Calculated properties

c-[CH(O)CH2CHCHCHCH]* + O* → c-[CCH2CH(O)CHCHCH]* + OH* on Mo(110) was studied in r2SCAN+rVV10//rev-vdW-DF2 (remark: not checked against measurements), where its ΔE of reaction with adsorbates at infinite separation equals 0.74 eV.
HCl-covered rutile TiO2(110) (2.6 HCl/nm², initially bare) (1.15 nm² slab cell) was studied in r2SCAN+rVV10 (remark: from a provisional projection; sensitive to the slab's thickness), where its mean ICOHP per H-O bond, added H with 1 O neighbors equals -9.20 eV and its mean BO(H–O) by ICOBI, added H bonded to 1 O equals 0.74.
C2H6 adsorbed on Al-terminated RuAl(100) was studied in rev-vdW-DF2, where its adsorption-induced change in zero-point energy equals 0.01 eV, its net adsorbate charge (Bader partitioning of the electron density) equals -0.06 e, its adsorption-induced work function shift Δφ for a surface area of 1.07 nm² per adsorbate equals -0.11 eV and its wavenumber of the stiffest harmonic adsorbate mode equals 3011 cm-1.
An In atom (with a share of the trapped electrons; neighbours O at 2.18, 2.24, 2.40, 2.44 and 2.44 Å; nearest metal Ga at 2.64 Å; 4.46 Å from the defect) at interstitial H (charge -1; as a hydroxyl; nearest metals Ga at 2.4 Å, Zn at 2.6 Å, Ga at 2.6 Å, In at 2.7 Å and In at 2.9 Å) in amorphous InGaZnO4 quenched at 3 K/ps was studied in HSE06 ΔSCF on r2SCAN geometries (remark: not checked against measurements; a learned potential made the glass; metals trap two of the electrons, and in HSE06 such forms are almost never as stable as charge +1; includes a lasting rearrangement of the glass; without the cell's charged background, about 0.2 eV higher per unit of positive charge), where its ΔBE(In 3d) relative to the In mean in the defect-free film equals -0.10 eV.
The C-H pair (C_Si–H_i) in silicon (N↑ − N↓ equivalent to 1 μB at q = 0 and 0 μB at q = -1) was studied in HSE06 (remark: such energies were too low in their lab check), where its E_opt (vertical), electron photoionization to the conduction band from charge -1 equals 0.15 eV and its classical (Franck-Condon) emission energy for radiative hole capture at charge -1 equals 0.99 eV.
Within PBEsol on r2SCAN+rVV10 geometries, Nb(Hf) substitutional point defect at the 180° domain wall with (100) wall plane in FE orthorhombic Pca2_1 HfO2 (defect of charge +1 at (0, 0, 0) in paraelectric parent coordinates, one per 51 Å² of wall, tetragonal pattern unreversed, polar layers unshifted) (remark: not checked against measurements; uncorrected for its images' field, which can attract the wall) is found to have a magnitude of the energy change of the defect from one domain to the other of 0.003 eV.
TaNi2TeSe (Pnma) (DFT-r2SCAN optimised structure, b0 < a0 < c0) was studied in r2SCAN + SOC (remark: without dispersion, so weakly bound layers or chains may lie too far apart), where its specific Sharvin conductance, (001) plane equals 0.0418 ×10¹⁵ S/m², its specific Sharvin conductance, (100) plane equals 0.467 ×10¹⁵ S/m², its specific Sharvin conductance, (010) plane equals 0.398 ×10¹⁵ S/m², its specific Sharvin conductance, (110) plane equals 0.408 ×10¹⁵ S/m², its specific Sharvin conductance, (101) plane equals 0.437 ×10¹⁵ S/m² and its specific Sharvin conductance, (011) plane equals 0.391 ×10¹⁵ S/m².
Within scalar-relativistic r2SCAN, an isolated pair of neutral K and Sr atoms (lowest electronic state found, the interaction energy over the bare nuclei's repulsion) (remark: not checked against measurements) is found to have a screening function at r = 3.25 Å of 0.000136, a screening function at r = 3.5 Å of 3.73e-05, a screening function at r = 3.75 Å of -3.3e-05 and a screening function at r = 4 Å of -7.78e-05.